- MnFe<sub>2</sub>In<sub>3</sub> (Cmmm, orthorhombic): GGA-PBEsol theoretical density 8.835 g/cm³, nearest-neighbor distance averaged over all atoms 2.779 Å, cell parameter a 4.078 Å, unit-cell parameter b 12.21 Å, cell length c 3.860 Å, average nearest-neighbor distance at the 12-coordinate In site 2.831 Å